Calculated properties

monoclinic HfO$_2$ [P2$_1$/c, #14], ($\mathrm{Nb_{Hf}}$–$\mathrm{In_{Hf}}$) defect complex, charge -1, spin 1/2, about C1 symmetry, nucleus: Hf with 7 O at 2.05 to 2.25 Å, 3.3 Å from the atom with the most spin by HSE (remark: hardly checked against measurements for such a metal; the isotropic part lacks core polarization) → ¹⁷⁷Hf principal hyperfine coupling constant (smallest in magnitude) 8.96 MHz, intermediate-magnitude principal value of the ¹⁷⁷Hf hyperfine tensor 9.25 MHz, principal component of A(¹⁷⁷Hf) with the largest absolute value 9.86 MHz
Ru [P6$_3$/mmc, #194], Cu_Ru + H_i defect complex, 96-site supercell, 3.56 Å apart, sharing 2 host neighbours, H beside 6 Ru by PBEsol on rescaled r²SCAN geometries (remark: not checked against measurements) → pair binding energy (positive when binding is favorable) -0.005 eV
amorphous In-Ga-O with In:Ga = 3:1, O atom (neighbours Ga at 1.89 Å (which has 4 O), Ga at 1.97 Å (4 O), In at 2.23 Å (6 O), In at 2.43 Å (5 O); 3.97 Å from the defect) at an O vacancy (charge +2; the missing O was bonded to 2 In and 2 Ga; nearest metals Ga at 2.0 Å, Ga at 2.1 Å, In at 2.6 Å, In at 2.7 Å and In at 3.6 Å), 1 eV broadening, energy scale calibrated to ZnO's measured peak by r²SCAN with half a core hole (remark: not checked against measurements; a learned potential made the glass) → O K-edge XANES peak height (absolute cross section, peak 1 of 2) 1.44 Mb, O K-edge absorption cross section at the 2nd of 2 peaks 0.94 Mb
organosilicate glass (SiCOH) with CH3/Si = 1 (Si$_{22}$C$_{22}$O$_{33}$H$_{66}$ model), reaction Si-CH3 + H2S → Si-SH + CH4 of one molecule with one Si-CH3 bond, at one 1.84 Å bond picked as typical, with the attacked Si bonded to O at 1.63, O at 1.63, O at 1.63 and C at 1.84 Å, and the leaving C to 3 H and 1 Si at angles of 111°, 111° and 111° to the bond, before the molecule comes by r²SCAN+rVV10 (remark: the glass is a bond-switching model) → Bader atomic charge Q of the attacked silicon centre 3.16 e, atoms-in-molecules (AIM) net charge of the leaving carbon -0.75 e
amorphous multicomponent oxide with In, Ga and Zn cations in a mole ratio of 2:1:2, Zn atom (bonded to 5 O; to 4 O without the defect; 2.65 Å from the defect) at interstitial H (charge -1; as a hydroxyl; nearest metals Zn at 2.6 Å, Zn at 2.7 Å, In at 2.7 Å, Ga at 3.0 Å and Zn at 3.2 Å) by r²SCAN (remark: not checked against measurements; a learned potential made the glass; it may ionize in a larger cell; metals trap two of the electrons, and in HSE06 such forms are almost never as stable as charge +1; includes a lasting rearrangement of the glass; without the cell's charged background, about 0.2 eV higher per unit of positive charge; with the core hole its sign may differ) → initial-state Zn 1s binding energy relative to the average for zinc in the defect-free film -0.20 eV, ΔE$_B$(Zn 1s, initial state) with respect to the same site in the defect-free cell -0.13 eV
NW [Pm$\bar{3}$m, #221], migration of the B interstitial by r²SCAN+rVV10 on rescaled r²SCAN geometries (remark: not checked against measurements; a lower path may have been missed) → migration barrier for 3D diffusion without ZPE correction 5.58 eV, ZPE-corrected 3D migration barrier (ZPE from r2SCAN) 5.54 eV
Sn-substituted perovskite SrHfO$_3$ (2 Sn on Hf sites per 8 formula units), one quasi-random cell, stress-free, space group P21/m by r²SCAN+rVV10 (remark: not checked against measurements) → Sn effective coordination number 6, maximum tin offset with respect to its site in the ideal structure 0.00 Å, average distance from Hf to its bonded neighbors 2.074 Å, min. Hf bond length 2.070 Å, Hf effective coordination number 6, maximum hafnium offset with respect to its site in the ideal structure 0.00 Å
TMS-functionalized amorphous SiO$_2$ with 2.1 O-TMS groups/nm² and 2.1 OH groups/nm², etch step (*O)3Si(OSi(CH3)3) + HF(g) + H2O(g) → (*O)2SiF(OSi(CH3)3) + *OH + H2O(g) (HF breaking the Si-O back bond, with H2O as the proton's relay), at the Si that starts bonded to O at 1.59, O at 1.61, O at 1.65 and O at 1.65 Å, whose 1.61 Å bond breaks, 1.45 nm² cell by HSE06-D3(BJ)//r²SCAN+rVV10 with a CCSD(T) cluster correction (remark: r2SCAN+rVV10 missed its lab check on barriers; one patch of a glass that a learned potential made; one site of one small amorphous model; the saddle covers only part of the step) → forward barrier from the adsorbed state 1.16 eV, energy of the transition state with respect to the infinitely separated reactants 0.17 eV, transition-state energy relative to the adsorbed products 0.64 eV